Q: What does PBEsol on HSE06 geometries give for Ag on In's site in bixbyite In2O3 (Ia-3) (charge +1, spin 1/2, on the In site with 6 O at a mean 2.18 Å, about Ci symmetry)?
A: The summed spin population Σρ(Ag) is 0.28 electrons, the summed spin population Σρ(In) is 0.00 electrons and the summed spin population Σρ(O) is 0.71 electrons.

Q: What does PBEsol on HSE06 geometries give for H(i)-Ag(Si) in diamond cubic Si (Fd-3m, #227) (charge 0, spin 1, about C3v symmetry) (remark: not fully relaxed)?
A: The summed spin population Σρ(Ag) is 0.22 electrons, the summed spin population Σρ(H) is 0.03 electrons and the summed spin population Σρ(Si) is 1.75 electrons.